First-principles data

At the r2SCAN+U level, V6O11F in P1 shows a heat of formation of -2.5 eV atom⁻¹.

According to r²SCAN, orthorhombic B2NbO6Rb in Pmn21 has an elastic constant C11 of 141 GPa, an elastic constant C12 of 24.5 GPa, an elastic constant C13 of 23.7 GPa, an elastic constant C22 of 99.9 GPa, an elastic constant C23 of 27.3 GPa and an elastic constant C33 of 66.1 GPa.